Simulation summary

α-Al2O3 (R-3c), V on Al's site, charge -1, 3 unpaired electrons by HSE06 hybrid DFT -> distance between V and its 3 nearest O neighbours 2.02 angstrom, V–O stretching force constant for the 3 nearest O neighbors 9.7 eV/Å², distance from V to each of its 4th through 6th closest O neighbors 2.08 angstrom, radial spring constant between vanadium and the 4th to 6th closest oxygen atoms 6.4 eV/Å²
MgO (Fm-3m), V on Mg's site, neutral, 3 unpaired electrons by HSE06 hybrid DFT -> distance between V and its 6 nearest O neighbours 2.14 angstrom, V–O stretching force constant for the 6 nearest O neighbors 4.6 eV/Å²